When a surface O atom (bonded to 2 Hf, and to Zr of the adsorbate; 0.7 Å below the adsorbate-free surface's top heavy atom) beside the adsorbed product of the step O-H* + O-Zr(C5H5)(NMe2)2* → (O)2Zr(C5H5)(NMe2)* + HNMe2 (earlier: ZrCp(NMe2)3 binds at O-H and loses NMe2 as HNMe2) on (-111)-oriented monoclinic HfO2 after surface hydroxylation (2.3 × 10¹⁴ terminal and 2.3 × 10¹⁴ bridging OH groups/cm²) (surface coverage 0.76 nm⁻²) is calculated with r²SCAN+rVV10 (remark: the product may have lower forms), the d_min(O–Hf) is 2.03 angstrom, the O-Hf bond length (max) is 2.14 angstrom and the O–Zr(ads) bond length is 2.08 angstrom.